Calculated properties

Cu2TlInSe4 (space group I-4, #82) ([001] axis strained by +2.4%, remaining dimensions unchanged) was studied in GGA-PBE, where its mean distance to the nearest neighbour equals 2.529 Å, its shortest distance from Cu to its first shell of neighbours equals 2.464 Å and its longest distance from Cu to its first shell of neighbours equals 2.470 Å. γ′-Fe4C (space group Pm-3m) was studied in DFT-LDA, where its magnetic moment equals 1.56 μB per atom. Within r2SCAN meta-GGA, Sn3VS8 (space group Pmm2, #25) (remark: doubtful: it includes the strain energy of another functional's geometry) is found to have a formation energy of -0.32 eV per atom. ordered Sc0.5In0.5N (space group P3m1, #156) was studied in DFT-LDA (remark: doubtful: it includes the strain energy of another functional's geometry), where its formation energy equals -1.15 eV per atom. AuCu9Sn2 (space group P3m1, #156) was studied in SevenNet-l3i5 (machine-learned potential), where its volume equals 14.9 Å³ per atom. Cu2InScO4 (space group P-3m1, #164) was studied in WC, where its bulk modulus equals 139 GPa. InAlPAs (space group R3m, #160) ((0001) biaxial strain, ε = +3%) was studied in GFN1-xTB (tight binding), where its volume equals 24.5 Å³ per atom. Within r2SCAN meta-GGA, a sheet of WNbS3Se (+1.5% in-plane uniaxial strain perpendicular to the shortest lattice vector, other dimensions fixed) (remark: doubtful) is found to have a work function of 6.01 eV.